DFT results

* ε-InSe (space group No. 187), carbon incorporated on the selenium sublattice (C(Se)) (site 1 of 2), 1 of 16 replaced: r2SCAN+rVV10 cell length a 4.010 angstrom, length of lattice vector c 16.49 angstrom, average bond length at the dopant site (3 nearest neighbors) 2.167 angstrom, volume change per atom -2.496 %
* trigonal ordered AlP0.25As0.25Sb0.5(11-20) surface (space group No. 156), 6.2 Å thick: HISS calculated VBM–CBM gap 1.47 eV
* brownmillerite-type Ca2Al2O5, cobalt incorporated on the calcium sublattice (Co(Ca)), 1 of 8 replaced: HSE06 hybrid DFT substitution energy 3.85 eV
* 4H-NbSe2 (space group P-6m2), Sn substituting for Nb (site 1 of 3), 1 in 16: rVV10 (remark: doubtful: the cell isn't fully relaxed) density of states within about 0.4 eV of the Fermi energy 0.741 states/eV per atom
* tetragonal Mg2Pd2Pt4B (space group No. 139): sX-LDA density of states within about 0.4 eV of the Fermi energy 0.200 states/eV per atom
* Li4BaBi2 (space group R-3m), (10-10) surface, 7.0 Å film: r2SCAN+D3(BJ) (remark: doubtful: the cells may differ in a second way, such as a distortion that only some of them made, so their differences needn't come from the stated change) valence band maximum below the vacuum level 2.93 eV
* tetragonal PtNi2Cu3Al6 (space group No. 107): WC density of states within about 0.4 eV of the Fermi energy 0.270 states/eV per atom
* angelellite (Fe4As2O11), tin incorporated on the iron sublattice (Sn(Fe)) (site 2 of 2), 1 of 8 replaced: DFT (PBEsol) (remark: not the ground state) density of states within about 0.4 eV of the Fermi energy 0.429 states/eV per atom, spin polarization near the Fermi level -75.64 %, total magnetic moment per cell 30 μB, largest on-site spin moment 3.765 μB